Calculated properties

monoclinic BiYO4 in C2/c, one bismuth and one yttrium atom with their lattice sites swapped, charge: 0
functional: r²SCAN
formation energy of a pair of neighbouring anti-site defects: 1.32 eV

hexagonal SnCuTb3S7 in P6_3, Mg_Tb, growth conditions giving the lowest defect formation energy
functional: r2SCAN with HSE06 band edges
remark: further charges may be stable
formation energy (charge +1, Fermi level at VBM): 1.82 eV
formation energy (charge 0, Fermi level at VBM): 1.76 eV
formation energy (charge -1, Fermi level at VBM): 2.43 eV

tetragonal Ga2AgAsSe2 in I-4m2, C_As, growth conditions giving the lowest defect formation energy
functional: r2SCAN+rVV10 with HSE06 band edges
formation energy (charge 0, Fermi level at VBM): 2.43 eV
formation energy (charge -1, Fermi level at VBM): 2.48 eV

NdMoO4Br in P-1, Br on O's site, site 2i at 0.19 0.43 0.7
functional: r2SCAN with HSE06 band edges
unpaired-spin count for q = +1: 0.00
unpaired-spin count for q = 0: 1

orthorhombic Fe3CaO5(001) surface in Cmcm, a half-occupied layer of Fe termination above O, from the bulk band edges
functional: HSE
ionization energy: 4.8 eV

cubic Na3AsS3 in P2_13, As_S
functional: r2SCAN with HSE06 band edges
ZPL (e⁻ capture at q = 0): 1.84 eV
lattice reorganization energy λ (e⁻ capture, initial q = 0): 0.60 eV
average phonon energy for electron capture in charge state 0: 29 meV
lower bound on the electron–phonon coupling strength (Huang–Rhys S) for electron capture at defect charge 0: 20.5
classical electron capture barrier ΔEb (initial charge 0): 0.63 eV
Eem (radiative e⁻ capture, initial charge 0): 1.23 eV

β-Cs2I4O11, H_i, in equilibrium with the competing phases the host would decompose into
functional: r2SCAN with HSE06 band edges
formation energy (charge +1, Fermi level at VBM): -1.04 eV
formation energy (charge 0, Fermi level at VBM): 1.98 eV
formation energy (charge -1, Fermi level at VBM): 4.42 eV

BeGeSb2 in I-42d, (101) surface, ending in half a plane of Sb over Be, from the bulk band edges
functional: HSE
ionization energy: 4.4 eV